At the SevenNet-0 (machine-learned potential) level, SmLa [No. 166] shows a lowest zone-centre optic mode frequency (negative when imaginary) of 36.28 cm^-1. According to PBEsol+U, a sheet of VS2 (+2% biaxial strain in its plane) has a lowest zone-centre optic mode frequency (negative when imaginary) of 202.8 cm^-1. At the GGA-PBEsol level, ordered Ge0.5Si0.5O2 [No. 65] (+2.4% uniaxial strain along [100], other dimensions held) shows a lowest zone-centre optic mode frequency (negative when imaginary) of 189.8 cm^-1 and an orientationally averaged electronic relative permittivity ε_r,∞ of 3.980. According to PET-OMat-S (machine-learned potential), a sheet of BiSbS3 (+2.4% biaxial strain in its plane) has a lowest zone-centre optic mode frequency (negative when imaginary) of 36.99 cm^-1. According to r²SCAN+D3(BJ), a sheet of ScAsSe2Te has a lowest zone-centre optic mode frequency (negative when imaginary) of 41.22 cm^-1. At the PET-MAD-S 1.6 (machine-learned potential) level, ZnLa2P2Te [P-6m2] shows a lowest zone-centre optic mode frequency (negative when imaginary) of 32.49 cm^-1. According to GGA-PBEsol, NaReO4 [I41/a] (+3.6% biaxial strain in the (001) plane) has a lowest zone-centre optic mode frequency (negative when imaginary) of 72.13 cm^-1, an orientationally averaged electronic relative permittivity ε_r,∞ of 2.998, an orientationally averaged refractive index in the long-wavelength limit of 1.732 and a Δn (n_e − n_o) of 0.072. At the PET-MAD-S 1.6+D3(BJ) (machine-learned potential) level, In2Ga2S3Se [No. 156] shows a lowest zone-centre optic mode frequency (negative when imaginary) of 21.80 cm^-1.